Computed values

Q: What does HSE06 (relaxed in HSE06) + transition-state theory with r2SCAN prefactors give for interstitial hydrogen in amorphous indium zinc oxide (In:Zn = 1:5) (sample #5, 150 atoms) (remark: a learned potential made the glass; the activation energy is too high, to judge by measurements)?
A: The activation energy of the defect's diffusivity at charge +1, 100 to 400 °C is 1.24 eV and the log10 of the diffusion pre-exponential factor D0 in cm²/s, charge state +1, 100 to 400 °C is -0.4.

Q: What does DD-PBE0 + transition-state theory with r2SCAN prefactors give for H interstitial in amorphous In-Ga-Zn-O (In:Ga:Zn = 2:2:1) (sample #4, 168 atoms) (remark: a learned potential made the glass; the activation energy is too high, to judge by measurements)?
A: The activation energy of the defect's diffusivity at charge +1, 100 to 400 °C is 1.19 eV and the log10 of the diffusion pre-exponential factor D0 in cm²/s, charge state +1, 100 to 400 °C is -2.3.

Task: estimate the HSE06 + transition-state theory with r2SCAN prefactors result for O vacancy in a-In2O3 (sample #4, 180 atoms) (remark: a learned potential made the glass; not checked against measurements; the highest saddle's energy is only estimated).
Answer: activation energy of the defect's diffusivity at charge +2, 100 to 400 °C 1.14 eV and log10 of the diffusion pre-exponential factor D0 in cm²/s, charge state +2, 100 to 400 °C -1.2

Q: What does r2SCAN + transition-state theory give for H interstitial in amorphous In-Ga-Zn-O (In:Ga:Zn = 1:1:4) (sample #1, 156 atoms) (remark: a learned potential made the glass; the activation energy is too high, to judge by measurements)?
A: The activation energy of the defect's diffusivity at charge +1, 100 to 400 °C is 1.08 eV and the log10 of the diffusion pre-exponential factor D0 in cm²/s, charge state +1, 100 to 400 °C is -1.3.

Q: What does HSE06 (relaxed in HSE06) + transition-state theory with r2SCAN prefactors give for an O vacancy in amorphous In-Ga-Zn oxide (In:Ga:Zn = 2:1:1) (171-atom sample no. 8) (remark: a learned potential made the glass; not checked against measurements)?
A: The activation energy of the defect's diffusivity at charge +2, 100 to 400 °C is 1.58 eV and the log10 of the diffusion pre-exponential factor D0 in cm²/s, charge state +2, 100 to 400 °C is -2.1.

Task: estimate the r2SCAN + transition-state theory result for O vacancy in a-InGaZnO4 (sample #5, 168 atoms) (remark: a learned potential made the glass; not checked against measurements; corrected for the glass's own relaxation).
Answer: activation energy of the defect's diffusivity at charge +2, 100 to 400 °C 1.21 eV and log10 of the diffusion pre-exponential factor D0 in cm²/s, charge state +2, 100 to 400 °C -1.5

Task: estimate the DD-PBE0 + transition-state theory with r2SCAN prefactors result for an O vacancy in amorphous In-Ga-Zn oxide (In:Ga:Zn = 2:1:2) (161-atom sample no. 1) (remark: a learned potential made the glass; not checked against measurements; corrected for the glass's own relaxation).
Answer: activation energy of the defect's diffusivity at charge +2, 100 to 400 °C 1.22 eV and log10 of the diffusion pre-exponential factor D0 in cm²/s, charge state +2, 100 to 400 °C -2.3

Q: What does HISS + transition-state theory with r2SCAN prefactors give for H interstitial defect in amorphous Ga2O3 (mean of the samples) (remark: a learned potential made the glass; the activation energy is too high, to judge by measurements)?
A: The activation energy of the defect's diffusivity at charge +1, 100 to 400 °C is 1.45 eV.

Q: What does HISS + transition-state theory with r2SCAN prefactors give for V_O in amorphous In-Ga-Zn-O (In:Ga:Zn = 2:3:1 at. ratio) (sample #7, 174 atoms) (remark: a learned potential made the glass; not checked against measurements; a lower path may be missing)?
A: The activation energy of the defect's diffusivity at charge +2, 100 to 400 °C is 1.64 eV and the log10 of the diffusion pre-exponential factor D0 in cm²/s, charge state +2, 100 to 400 °C is -1.5.

Task: estimate the HISS + transition-state theory with r2SCAN prefactors result for interstitial hydrogen in amorphous indium zinc oxide (In:Zn = 5:1) (mean of the samples) (remark: a learned potential made the glass; the activation energy is too high, to judge by measurements).
Answer: activation energy of the defect's diffusivity at charge +1, 100 to 400 °C 1.30 eV

Q: What does HSE06 (relaxed in HSE06) + transition-state theory with r2SCAN prefactors give for V_O in amorphous In-Ga-Zn-O (In:Ga:Zn = 5:1:6 at. ratio) (sample #3, 162 atoms) (remark: a learned potential made the glass; not checked against measurements; the highest saddle's energy is only estimated; corrected for the glass's own relaxation)?
A: The activation energy of the defect's diffusivity at charge +2, 100 to 400 °C is 1.43 eV and the log10 of the diffusion pre-exponential factor D0 in cm²/s, charge state +2, 100 to 400 °C is -2.8.

Task: estimate the r2SCAN + transition-state theory result for oxygen vacancy in amorphous gallium–zinc oxide (Ga:Zn atomic ratio 5:1) (sample #3, 174 atoms) (remark: a learned potential made the glass; not checked against measurements; corrected for the glass's own relaxation).
Answer: activation energy of the defect's diffusivity at charge +2, 100 to 400 °C 1.49 eV and log10 of the diffusion pre-exponential factor D0 in cm²/s, charge state +2, 100 to 400 °C -1.4

Q: What does HSE06 + transition-state theory with r2SCAN prefactors give for interstitial H in amorphous In-Ga-Zn oxide (In:Ga:Zn = 1:1:2) (162-atom sample no. 2) (remark: a learned potential made the glass; the activation energy is too high, to judge by measurements)?
A: The activation energy of the defect's diffusivity at charge +1, 100 to 400 °C is 1.02 eV and the log10 of the diffusion pre-exponential factor D0 in cm²/s, charge state +1, 100 to 400 °C is -2.8.

Task: estimate the r2SCAN + transition-state theory result for oxygen vacancy in amorphous gallium–zinc oxide (Ga:Zn atomic ratio 1:1) (mean of the samples) (remark: a learned potential made the glass; not checked against measurements).
Answer: activation energy of the defect's diffusivity at charge +2, 100 to 400 °C 1.69 eV

Q: What does HSE06 (relaxed in HSE06) + transition-state theory with r2SCAN prefactors give for an O vacancy in amorphous In-Zn oxide (In:Zn = 1:3) (153-atom sample no. 3) (remark: a learned potential made the glass; not checked against measurements; the highest saddle's energy is only estimated)?
A: The activation energy of the defect's diffusivity at charge +2, 100 to 400 °C is 1.66 eV and the log10 of the diffusion pre-exponential factor D0 in cm²/s, charge state +2, 100 to 400 °C is -1.2.

Q: What does HISS + transition-state theory with r2SCAN prefactors give for oxygen vacancy in amorphous gallium–zinc oxide (Ga:Zn atomic ratio 1:2) (sample #7, 156 atoms) (remark: a learned potential made the glass; not checked against measurements; corrected for the glass's own relaxation)?
A: The activation energy of the defect's diffusivity at charge +2, 100 to 400 °C is 1.57 eV and the log10 of the diffusion pre-exponential factor D0 in cm²/s, charge state +2, 100 to 400 °C is -0.7.